Simulation summary

Ir substituted at the Pd position in non-crystalline Pd78Cu6Si16, site average by RPBE on r2SCAN geometries (remark: the same calculation in r2SCAN missed its lab check; a learned potential made the glass; sites were chosen for an easy hop of the host's atom) → difference in vacancy-mediated diffusion activation energy from Pd self-diffusion, taken as barrier difference less vacancy binding energy 0.26 eV
Cu on Pd's site in amorphous Pd80Si20, mean over sites by r2SCAN (remark: this method missed its lab check; a learned potential made the glass; some hops differ from the host atom's; sites were chosen for an easy hop of the host's atom) → difference in vacancy-mediated diffusion activation energy from Pd self-diffusion, taken as barrier difference less vacancy binding energy 0.01 eV